Formula; Space group; System; experimental value; Method; Calculated bandgap energy [eV]
(11-20)-oriented rhombohedral lithium metaniobate surface; R3c, #161; t_film = 7.7 Å; bulk LiNbO3 (R3c): optical gap = 3.8 eV (single crystal, approximate, absorption edge at 330 nm); HSE06@PBE; 4.75